Calculated properties

Formula  Symmetry  Case  Method  Remark  Result
ordered Sr0.25Ca0.75O  Pm-3m, no. 221  -  PBEsol+D3  -  Poisson's ratio (Hill average) 0.221; longitudinal speed of sound in a polycrystal 7.343 km/s; transverse speed of sound in a polycrystal 4.397 km/s; elastic Debye temperature 596.9 K
Ca3W2N6  I4/mmm, no. 139  (001) in-plane biaxial strain of -1%  HSE06  -  density of states within about 0.4 eV of the Fermi level 0.049 states/eV per atom
Sr2Nb2O7  Cmc21, no. 36  (001) in-plane biaxial strain of -1.5%  PBEsol  -  electron effective mass 1.09 m_e
Ti3Zr3VBi2  P-62m, no. 189  -  HSE06  -  volume 20.7 Å³/atom
CSe2  Pbcn, no. 60  -  HSE06+D3  -  density 2.773 g/cm³; mean distance to the nearest neighbour 1.687 Å; lattice constant a 6.347 Å; lattice constant b 8.228 Å; lattice constant c 7.796 Å; mean distance from the Se site to its first shell of neighbours 1.687 Å
Ge3Sn3Si2  Cm  +1% biaxial strain in the (001) plane  GFN1-xTB (tight binding)  -  volume 26.6 Å³/atom
CrCd3  Pm-3m, no. 221  -  MS0  not the ground state  formation energy 0.16 eV/atom
LiSmS2  Fd-3m, no. 227  -  v2-sregTM  -  magnetic moment 1.25 μB/atom